DFT results

ScPdSn (No. 190), neutral scandium on the palladium site (10-fold site), 36-atom cell, from the pure elements
functional: HSE06 hybrid DFT
remark: doubtful: it includes the strain energy of another functional's geometry
formation energy: 3.23 eV

CaCu2P2 (No. 129), neutral copper vacancy (4-fold site), 30-atom cell, from the pure elements
functional: r²SCAN-L
remark: doubtful: it includes the strain energy of another functional's geometry
formation energy: 0.79 eV

RhNi (I41/amd), neutral H interstitial, 36-atom cell, Rh-rich
functional: r2SCAN meta-GGA
formation energy: 0.23 eV

NbPt7 (No. 12), neutral niobium on the platinum site (next to 2 Nb and 10 Pt), 32-atom cell, Pt-rich
functional: r2SCAN meta-GGA
formation energy: 1.93 eV

Ta2W2SSe7 (P3m1), neutral W vacancy (next to 6 Se), 48-atom cell, from the pure elements
functional: SevenNet-0 (machine-learned potential)
remark: doubtful: it includes the strain energy of another functional's geometry
formation energy: 2.84 eV

CoPdSi4 (No. 166), neutral silicon on the cobalt site, 24-atom cell, from the pure elements
functional: AM05
remark: doubtful: it includes the strain energy of another functional's geometry
formation energy: 3.34 eV

Ba2ThCu2S5 (No. 12), neutral sulfur on the copper site, 30-atom cell, from the pure elements
functional: r²SCAN+D3(BJ)
formation energy: 1.51 eV

ordered Hf0.5Zr0.5 (No. 187), neutral zirconium vacancy, under +3% of biaxial strain in the (0001) plane, 36-atom cell, Hf-rich
functional: DFT (PBEsol)
formation energy: 2.35 eV